| Formula | Space group | System | Method | Result |
|---|---|---|---|---|
| Hf2ZrCoCu2Al3 | Amm2 | - | r²SCAN+rVV10 | mean density of states in a window of roughly ±0.2 eV centred on EF 0.645 states/eV per atom |
| La6Sn2Te3S | P-1 | neutral hydrogen at an interstitial site, calculated in a cell of 36 atoms | DFT-LDA | mean density of states in a window of roughly ±0.4 eV centred on EF 0.378 states/eV per atom |